{"compound": "Zr4C3P(11-20)", "space_group": "R-3m, rhombohedral", "system": "5.1 Å thin film", "method": "vdW-DF-cx", "density of states within about 0.2 eV of the Fermi level [states/eV per atom]": 0.512}
{"compound": "Mg2RhSi(11-20)", "space_group": "P63/mmc, hexagonal", "system": "10.4 Å thin film", "method": "r²SCAN", "density of states within about 0.2 eV of the Fermi level [states/eV per atom]": 0.370}
{"compound": "Ca3IrAl3Si2", "system": "(10-10) film, about 12 Å thick (on the ordered crystal's own axes)", "method": "r²SCAN", "density of states within about 0.2 eV of the Fermi level [states/eV per atom]": 0.576}
{"compound": "Ca2PdAu", "system": "(010)-oriented slab, slab thickness of about 9 Å, indexed in the ordered cell, Au atoms nearest the surface replaced with Cu", "method": "HISS+SOC", "remark": "doubtful", "density of states within about 0.2 eV of the Fermi level [states/eV per atom]": 0.373}
{"compound": "CdBiSb", "space_group": "P3m1", "system": "(11-20) surface, 6.4 Å film", "method": "LDA", "density of states within about 0.2 eV of the Fermi level [states/eV per atom]": 0.231}
{"compound": "CaAuInGa(110)", "space_group": "Cmc21, orthorhombic", "system": "12.5 Å thin film", "method": "MS1", "density of states within about 0.2 eV of the Fermi level [states/eV per atom]": 0.381}
{"compound": "LaPtAuGa2(110)", "space_group": "P4/nmm, tetragonal", "system": "6.6 Å thin film", "method": "WC", "density of states within about 0.2 eV of the Fermi level [states/eV per atom]": 0.694}
{"compound": "Ta3Mn", "space_group": "P4/mmm, tetragonal", "method": "BEEF-vdW", "density of states within about 0.2 eV of the Fermi level [states/eV per atom]": 0.644, "mean Fermi velocity [10⁵ m/s]": 5.616}
{"compound": "TaV2N(001)", "space_group": "C2/m, monoclinic", "system": "5.6 Å thin film", "method": "LDA", "density of states within about 0.2 eV of the Fermi level [states/eV per atom]": 1.219, "spin polarisation near the Fermi level [%]": -10.24, "largest spin moment on one atom [μB]": 0.656}
{"compound": "La5Cu4Zn(110)", "space_group": "P4/mmm, tetragonal", "system": "7.6 Å thin film", "method": "HSE06", "density of states within about 0.2 eV of the Fermi level [states/eV per atom]": 0.803}
{"compound": "Rh2Pd3", "system": "(0001)-oriented slab, approx. thickness: 11 Å, orientation: {111} (parent cubic basis)", "method": "MS1", "density of states within about 0.2 eV of the Fermi level [states/eV per atom]": 2.081}
{"compound": "Au2SnSb2", "space_group": "R-3m", "system": "(0001) surface, 8.0 Å film", "method": "PBEsol", "density of states within about 0.2 eV of the Fermi level [states/eV per atom]": 0.958}
{"compound": "TaPd(110)", "space_group": "P4/mmm, tetragonal", "system": "7.9 Å thin film", "method": "HISS", "density of states within about 0.2 eV of the Fermi level [states/eV per atom]": 0.827}
{"compound": "Sc5ZrIn4(101)", "space_group": "P4/mmm, tetragonal", "system": "9.7 Å thin film", "method": "MS1", "density of states within about 0.2 eV of the Fermi level [states/eV per atom]": 0.941}
{"compound": "Hf8Si", "space_group": "I4/mmm, tetragonal", "method": "PBEsol", "density of states within about 0.2 eV of the Fermi level [states/eV per atom]": 0.884, "shear modulus (Hill average) [GPa]": 50.45, "Young's modulus (Hill average) [GPa]": 132.4, "elastic constant C11 [GPa]": 183.3, "elastic constant C12 [GPa]": 80.89, "elastic constant C13 [GPa]": 93.43}
{"compound": "FePt3Ni3(11-20)", "space_group": "R3m, rhombohedral", "system": "6.6 Å thin film", "method": "r²SCAN", "density of states within about 0.2 eV of the Fermi level [states/eV per atom]": 0.850, "spin polarisation near the Fermi level [%]": -47.13, "largest spin moment on one atom [μB]": 3.329}
{"compound": "Pt4Pd4Bi", "space_group": "I4/mmm", "system": "(110) surface, 12.0 Å film", "method": "r²SCAN", "density of states within about 0.2 eV of the Fermi level [states/eV per atom]": 1.016}
{"compound": "Ti3TaC2N2", "space_group": "R-3m", "system": "(11-20) surface, 6.1 Å film", "method": "HSE06", "density of states within about 0.2 eV of the Fermi level [states/eV per atom]": 0.382}
{"compound": "Fe3Ga", "system": "(10-10)-oriented slab, thickness ≈ 13 Å, Ti substituted for the outermost Fe", "method": "BEEF-vdW", "remark": "doubtful", "density of states within about 0.2 eV of the Fermi level [states/eV per atom]": 0.778, "spin polarisation near the Fermi level [%]": -36.99, "largest spin moment on one atom [μB]": 2.209}
{"compound": "YZr5In6(001)", "space_group": "Immm, orthorhombic", "system": "20.0 Å thin film", "method": "r2SCAN+D3(BJ)-ATM", "density of states within about 0.2 eV of the Fermi level [states/eV per atom]": 0.770}
{"compound": "Hf2CoNi6", "space_group": "C2/m, monoclinic", "method": "BLYP", "density of states within about 0.2 eV of the Fermi level [states/eV per atom]": 1.000, "spin polarisation near the Fermi level [%]": -13.80, "largest spin moment on one atom [μB]": 0.372}
{"compound": "ZrPd3(100)", "space_group": "I4/mmm, tetragonal", "system": "5.9 Å thin film", "method": "LDA", "density of states within about 0.2 eV of the Fermi level [states/eV per atom]": 0.750}
{"compound": "SrMgPd2", "space_group": "R-3m", "system": "(11-20) surface, 4.5 Å film", "method": "N12", "density of states within about 0.2 eV of the Fermi level [states/eV per atom]": 0.574}
{"compound": "W3Mo2(0001)", "space_group": "R-3m, rhombohedral", "system": "4.5 Å thin film", "method": "r²SCAN", "density of states within about 0.2 eV of the Fermi level [states/eV per atom]": 0.841}